[r2SCAN] Mg5MnS6 in C2/m: volume = 17.5 Å³/atom
[r2SCAN] GaAlIn₂Se₆ in P1, +2.25% uniaxial deformation along [001]: volume = 27.8 Å³/atom
[r2SCAN] Sc₄GeSe₃ in Cmmm: volume = 20.6 Å³/atom
[PBEsol] In₂ZnGeO₆ in P-6m2: volume = 12.0 Å³/atom